PET-OMAD-S (machine-learned potential) predicts that NbMo4 (R-3m) (remark: without LO-TO splitting) has a highest Γ-point phonon frequency of 228 cm⁻¹.
optB86b-vdW predicts that CHfN4Zr4 (R3m) (-3% equibiaxial strain in (0001)) has a DOS within ~0.2 eV of E_F of 0.299 states/eV per atom.
r²SCAN gives HfMg2O6Zr (Fm-3m) a ρ_calc of 5.110 g/cc, a mean NN distance of 2.199 Å, a lattice constant a of 8.136 Å and a mean distance between the magnesium site and the 12 closest atoms of 2.877 Å.
LDA gives YAlS3 (Pm-3m) (at 2.5 GPa) a DOS within ~0.2 eV of E_F of 0.136 states/eV per atom.